Computed values

Q: What does RPBE give for the (111) surface of Co21Sn2B6 in Fm-3m (slab: large)?
A: The H$_2$O adsorption energy (RPBE) is -0.36 eV.

Q: What does RPBE give for a (0 0 1)-oriented surface of hafnium telluride Hf$_3$Te$_2$ in #139?
A: The H$_2$O adsorption energy (RPBE) is -0.05 eV.

Q: What does RPBE give for quadruple perovskite LaCu$_3$Ru$_4$O$_{12}$(1 0 0) surface (slab: large)?
A: The H$_2$O adsorption energy (RPBE) is -0.68 eV, the NH$_3$ adsorption energy (RPBE) is -0.98 eV and the DFT-RPBE adsorption energy of H$_2$O relative to that of NH$_3$ is 0.298 eV.

Task: estimate the RPBE result for the tantalum molybdenum boride TaMoB in #63 (slab: large).
Answer: H$_2$O adsorption energy (RPBE) -0.60 eV, NH$_3$ adsorption energy (RPBE) -0.95 eV and DFT-RPBE adsorption energy of H$_2$O relative to that of NH$_3$ 0.345 eV

Q: What does RPBE give for a (10$\bar{1}$4)-oriented surface of tungsten nickel phosphide WNiP$_2$ in #194 (slab: large)?
A: The H$_2$O adsorption energy (RPBE) is -0.57 eV, the NH$_3$ adsorption energy (RPBE) is -0.85 eV and the DFT-RPBE adsorption energy of H$_2$O relative to that of NH$_3$ is 0.28 eV.

Q: What does RPBE give for a (11$\bar{2}$1)-oriented surface of nickel palladium silicide NiPdSi in #189 (slab: large)?
A: The H$_2$O adsorption energy (RPBE) is -0.25 eV.

Q: What does RPBE give for a (0 1 1)-oriented surface of strontium molybdenum oxide SrMo$_5$O$_8$ in #14?
A: The H$_2$O adsorption energy (RPBE) is -0.87 eV.

Task: estimate the RPBE result for a (11$\bar{2}$0)-oriented surface of vanadium copper antimonide V$_2$Cu$_3$Sb$_4$ in #194 (slab: large).
Answer: H$_2$O adsorption energy (RPBE) -0.31 eV, NH$_3$ adsorption energy (RPBE) -0.69 eV and DFT-RPBE adsorption energy of H$_2$O relative to that of NH$_3$ 0.38 eV

Task: estimate the RPBE result for a (1 1 2)-oriented surface of magnesium zinc sulfide MgZnS$_2$ in #115.
Answer: H$_2$O adsorption energy (RPBE) -0.90 eV